First-principles data

formula & symmetry & case & functional & result \\
\hline
Ca2GdGaAs3 (calcium gadolinium gallium arsenide) & Pnma & - & PBE+U & largest single-site spin moment (m_max) 7.020 μ_B \\
cubic cesium tin bromide & - & under biaxial strain of +0.5% in the (110) plane & LDA & cell volume per atom 38 Å³/atom \\